Calculated properties

crystal & space group & system & method & calculated smallest direct gap [eV] \\
\hline
InGaAlP3 & Cm & (010) surface, 5.9 Å film & HSE06@PBE & 1.549 \\